{"formula": "HfO2:Tm (6.25 cat%) in the monoclinic P21/c phase with compensating V_O on 1.56% of sites", "case": "relaxed lattice parameters and positions (zero stress), one Hf30Tm2O63 SQS, no configurational averaging", "xc": "r2SCAN", "remark": "not checked against measurements", "relative energy with respect to the ferroelectric Pca2_1 phase [meV per formula unit]": -52.8}
{"formula": "H3PO4-facilitated water attack on cluster-modeled SiO2 (SiF3-OSi(OSiH3)3) with Si-O bond rupture in an aqueous medium", "case": "1 M etchant, 3 more waters treated explicitly, associative channel", "xc": "LC-ωPBE-D3(BJ)/SMD//B3LYP-D4", "remark": "this method missed its lab check; in ωB97M-V/SMD it lies below a neighboring minimum, so is no barrier from that side", "Gibbs free energy of TS3 (2 H transfers) relative to the separated reactants at 25 °C [kJ/mol]": 17.6}
{"formula": "P-4m2 phase of Si3Ge with vanadium substituted for 6.25% of its germanium atoms (7.5×10²⁰ dopants per cm³)", "case": "ordered alloy, neutral dopants in a periodic supercell, undoped r2SCAN lattice parameters, without SOC", "xc": "HSE06 on r²SCAN geometries", "remark": "not checked against measurements; one dopant per cell can't show mixed charge states", "number of delocalized host-band carriers per dopant atom": 0.00}
{"formula": "sapphire (Al2O3)", "case": "C_Al-V_O complex, total spin moment of 1 μB in the 0 charge state and 2 μB in the -1 charge state", "xc": "DD-r²SCAN", "remark": "it has rearranged away from the named sites; one charge is never the lowest (negative U); the same atoms are lower as another defect", "acceptor ionization energy (0/-) [eV]": 5.30, "(0/-) acceptor level below the conduction band [eV]": 4.85}
{"formula": "O vacancy at the 180° domain wall on (100) in polar orthorhombic (Pca2₁) ZrO2", "case": "tetragonal distortion reversed and polar layers not offset, charge 0, defect at fractional (0.25, 0.25, 0.25) of the non-polar parent cell, 4-coordinate O site, one defect per 51 Å² of wall, wall migrating with O moving across the cation plane", "xc": "LDA on r²SCAN+rVV10 geometries", "remark": "not checked against measurements", "energy barrier for the domain wall to step through the defect in the easier direction [eV]": 0.074, "domain-wall step barrier through the defect, harder direction [eV]": 0.197, "overall migration barrier of the domain wall past the defect in the easier direction [eV]": 0.222, "overall energy barrier for the domain wall to pass the defect, harder direction [eV]": 0.225, "energy barrier for moving the defect-free domain wall over the same wall area [eV]": 0.103}
{"formula": "CTi", "sg": "No. 225", "case": "F_i, ground-state site, kick-out geometry with F on the C site, F neighbors: 6 Ti and 1 C, matrix C shifted off-lattice, F source gas: F2", "xc": "PBEsol on rescaled r²SCAN geometries", "remark": "not checked against measurements", "heat of solution without zero-point correction [eV]": -0.81, "solution energy including r2SCAN zero-point energy [eV]": -0.78}
{"formula": "a-InGaO (In:Ga = 2:1)", "case": "Ga atom (bonded to 6 O; 2.40 Å from the defect) at interstitial H (charge +1; as a hydroxyl; nearest metals Ga at 2.4 Å, Ga at 2.4 Å, Ga at 2.4 Å, In at 2.8 Å and In at 2.9 Å)", "xc": "r2SCAN", "remark": "not checked against measurements; a learned potential made the glass; without the cell's charged background, about 0.2 eV higher per unit of positive charge; with the core hole its sign may differ", "Ga 1s binding energy shift without final-state effects, relative to the Ga average in the defect-free film [eV]": 0.17, "initial-state contribution to the Ga 1s binding energy shift, referenced to the same atom with no defect present [eV]": 0.21}
{"formula": "amorphous InGaZnO4 with 6.9 OH/nm²", "case": "loss peak (mostly the symmetric C-H stretch of CH3 bonded to Al) in the infrared difference spectrum (after less before, reacting groups only, field normal to the surface, 20 cm-1 line width) of the step O-H* + O-AlMe2* → (O)2AlMe* + CH4 (earlier: AlMe3 monomer binds at O-H and loses Me as CH4), simulation cell of 1.2 nm²", "xc": "r²SCAN+rVV10", "remark": "not checked against measurements; one small patch, and a learned potential made the glass; noisy force constants; the product may have lower forms", "IIR lost per cell (one line of equal height) [km/mol]": 5.4}
{"formula": "regular Si-Ge bond near the interface of SiO2 on Ge(001)", "case": "0.2 Å into the amorphous SiO2 from interface 2, total charge +1, reaction: Si-H-Ge → Si-Ge + H on a nearby anion", "xc": "r²SCAN + harmonic transition-state theory", "remark": "one path at one site in one model; an end point may not be fully relaxed; more than one step, with one saddle converged; only H's modes are counted; no tunnelling; not checked against measurements", "deuterium kinetic isotope effect (kH/kD) on the forward rate constant at 125 °C": 1.9, "deuterium kinetic isotope effect (kH/kD) on the forward rate constant at 400 °C": 1.6}
{"formula": "Si solute atom at the [1-10]-axis Σ11 symmetric tilt CSL boundary on the (332) plane of fcc Cu", "case": "1.20 nm² per solute atom", "xc": "RPBE", "remark": "only its sign in r2SCAN was checked against measurements", "Rice-Wang change in work of separation per solute atom, solute left in its as-cleaved position (negative if embrittling) [eV]": -0.08}
{"formula": "3C-SiC (F-43m) with V on 6.25% of the Si sites (3.0×10²¹ cm⁻³)", "case": "periodic array of neutral dopants, at the undoped r2SCAN lattice, site symmetry -42m, no spin-orbit coupling", "xc": "LAK on r²SCAN geometries", "remark": "not checked against measurements; another form is close in energy, and other methods may prefer it", "mean energy of the majority-spin V d level in the conduction band above the valence band edge [eV]": 3.15, "Ed,min − EV for the majority-spin V d level in the conduction band [eV]": 2.17, "majority-spin V d CB resonance, upper edge above Ev [eV]": 4.87, "fractional occupation of the majority-spin V d level in the CB [%]": 0.0, "share on V of the majority-spin V d level in the conduction band [%]": 63}
{"formula": "amorphous SiO2 with 4.1 OH per nm²", "case": "C atom (in C2H5OSb; bonded to 2 H, O and C) of the adsorbed product of the step O-H* + O-Sb(OEt)2* → (O)2Sb(OEt)* + EtOH (earlier: Sb(OEt)3 binds at O-H and loses OEt as EtOH), coverage 0.69 per nm²", "xc": "HSE06 ΔSCF on r²SCAN+rVV10 geometries", "remark": "its lab check passed, but had no case like this; one small patch, and a learned potential made the glass; the surface is metastable, as it has a lower form; the product may have lower forms; less sure, as electrons probably drifted into a level that the hole pulls down", "C 1s core-level binding energy (CLBE, from the surface's pre-adsorption vacuum level, aligned to one measured peak) [eV]": 291.73}
{"formula": "wurtzite AlN", "sg": "No. 186", "case": "Si_Al-V_Al complex, total spin moment of 3 μB in the +1 charge state and 2 μB in the 0 charge state", "xc": "HISS", "remark": "the spin is unsure; such values missed their lab check", "PL FWHM (0 K, electron capture, initial charge +1) [eV]": 0.51, "emission FWHM at 0 K for hole capture in charge state 0 [eV]": 0.60}
{"formula": "Zr_Sn-doped Zn2SnO4 (P4122) at 6.25% Sn-site occupancy, 7.7×10²⁰ cm⁻³", "case": "periodic array of neutral dopants, at the undoped r2SCAN lattice, site symmetry 2", "xc": "r2SCAN", "remark": "not checked against measurements", "average bond length around Zr [Å]": 2.109, "shortest Zr nearest-neighbor distance [Å]": 2.023, "longest Zr nearest-neighbor bond length [Å]": 2.198, "displacement of the Zr atom from its ideal lattice site [Å]": 0.09, "avg. NN bond length of the replaced host atom (undoped) [Å]": 2.076}
{"formula": "ZrO2:Na (6.25 cat%) in the monoclinic P21/c phase with compensating V_O on 4.69% of sites", "case": "relaxed lattice parameters and positions (zero stress), one Zr30Na2O61 SQS, no configurational averaging", "xc": "r²SCAN+rVV10", "remark": "not checked against measurements", "smallest pseudocubic lattice constant [Å]": 5.151, "second-longest pseudocubic lattice parameter [Å]": 5.211, "max(apc, bpc, cpc) [Å]": 5.324}
{"formula": "Ru(0001) slab with H adatoms in threefold fcc sites at full monolayer coverage", "case": "Al atom (bonded to C and 2 Cl, and to Ru of the surface) of intact adsorbed AlMeCl2, adsorbate coverage of 0.99 per nm²", "xc": "r²SCAN ΔSCF on r²SCAN+rVV10 geometries", "remark": "its lab check passed, but had no case like this; its calibration, in a metal, may not carry over", "binding energy of the Al 2p3/2 photoemission line (zero at the Fermi level, calibrated using one measured line) [eV]": 73.23}